DFT results

Si-site Zr in α-quartz silica [P3<sub>2</sub>21, trigonal] (charge -1, spin 1/2, about C2 symmetry, nucleus: O with 1 Si at 1.58 Å and 1 Zr at 2.02 Å, 2.02 Å from the atom with the most spin, mean of 2 alike) was studied in HSE06 (remark: a lower, rearranged state exists), where its isotropic ¹⁷O hyperfine constant A<sub>iso</sub> equals -0.40 MHz, its anisotropic ¹⁷O hyperfine coupling constant b (A∥ = a + 2b) equals -4.02 MHz, its ¹⁷O quadrupole coupling constant equals -2.56 MHz, its asymmetry parameter η equals 0.27, its integrated spin magnetization in the atom's Voronoi volume equals 0.048 electrons and its local p-channel spin population (PAW-sphere projection) equals 0.011 electrons.

Mg on Hf's site next to a vacancy of O in monoclinic HfO2 [P21/c] (charge -1, spin 1/2, on the O site with 3 Hf at a mean 2.08 Å, about C1 symmetry, nucleus: O with 2 Hf at 1.98 to 2.07 Å and 1 Mg at 2.03 Å, 3.94 Å from the atom with the most spin) was studied in PBEsol on HSE06 geometries, where its isotropic ¹⁷O hyperfine constant A<sub>iso</sub> equals -9.02 MHz, its anisotropic ¹⁷O hyperfine coupling constant b (A∥ = a + 2b) equals -0.89 MHz, its ¹⁷O quadrupole coupling constant equals 0.61 MHz and its integrated spin magnetization in the atom's Voronoi volume equals 0.020 electrons.

Al-site P in sapphire (aluminum oxide) (charge -3, spin 1/2, about C1 symmetry, nucleus: O with 4 Al at 1.83 to 2.00 Å, 2.82 Å from the atom with the most spin) was studied in r2SCAN on HSE06 geometries (remark: this charge is never the stable one; in a test radical the isotropic part was over 25% off the all-electron value), where its isotropic ¹⁷O hyperfine constant A<sub>iso</sub> equals -59.8 MHz and its anisotropic ¹⁷O hyperfine coupling constant b (A∥ = a + 2b) equals -6.59 MHz.

Zn-site Ru in B4 zinc oxide (charge +3, spin 1/2, about Cs symmetry, nucleus: O with 1 Ru at 2.01 Å and 3 Zn at 2.06 to 2.08 Å, 2.01 Å from the atom with the most spin) was studied in PBEsol on HSE06 geometries, where its isotropic ¹⁷O hyperfine constant A<sub>iso</sub> equals -2.63 MHz, its anisotropic ¹⁷O hyperfine coupling constant b (A∥ = a + 2b) equals -9.68 MHz, its ¹⁷O quadrupole coupling constant equals -3.24 MHz and its integrated spin magnetization in the atom's Voronoi volume equals 0.058 electrons.